First-principles data

r2SCAN run on Ir3Sc5 (P4/ncc, tetragonal) finished: theoretical bandgap energy = 0.00 eV
r2SCAN run on GaCuSi2P4 (I-42m, tetragonal) finished: ε∞ (r2SCAN) = 11.12
r2SCAN+rVV10 run on Cd2Ti2B3 (P-3m1, trigonal) finished: elastic shear modulus = 94 GPa, Young modulus = 232 GPa
derived from a search for surface states (r2SCAN) run on Hf2N2Te (P4_2/nmc, tetragonal) finished: semi-local surface gap normalised to the bulk value, Eg,surf/Eg,bulk = 92 %
r2SCAN+rVV10 run on SnZn15Te16(110) surface (I-43m, cubic) finished: specific surface energy = 0.33 J/m2
r2SCAN+rVV10 run on Cd4Rb3CsCl12 (Pm, monoclinic) finished: enthalpy of formation = -1.82 eV atom⁻¹
r2SCAN run on ZnRb2I4 (P2_1/m, monoclinic) finished: enthalpy of formation = -1.32 eV atom⁻¹
r2SCAN+rVV10 run on K8Sr8Sn8HCl39 (P1) finished: enthalpy of formation = -2.10 eV atom⁻¹